monoclinic hafnium(IV) oxide (No. 14), Mg-on-Hf substitution, μ_tot(q = +1) = 1 μB, μ_tot(q = 0) = 0 μB; DD-r2SCAN (remark: the same atoms are lower as another defect; the host also self-traps holes; such values missed their lab check); vertical photoionization energy (hole release from charge +1) 2.70 eV
the aqueous cleavage of the Si-Si bond of Si(OH)3-SiH2OH (a cluster model of silicon) by HF2⁻, 3 further explicit waters, etchant at 1 mol/L, associative path; ωB97M-V/SMD//B3LYP-D4 (remark: this method missed its lab check; the change with temperature is unreliable); Gibbs energy barrier at 80 °C (largest rise from the reactants or any minimum reached first) 72.9 kJ/mol; log10 of the Eyring rate per bond in s⁻¹ (80 °C, 1 mol/L of etchant) 2.1